Computed values

[ωB97M-V/SMD//B3LYP-D4] reaction S(O)2(OH)(OOH) + SiH(OH)(SiH3)2 → H2SO4 + SiH(OH)(SiH3)(OSiH3) in aqueous solution, undissociated molecules at 1 mol/L in pure water, no explicit solvent (remark: checked against only a few measurements): ΔG_rxn at 25 °C = -549.6 kJ mol⁻¹, electronic reaction energy = -556.5 kJ mol⁻¹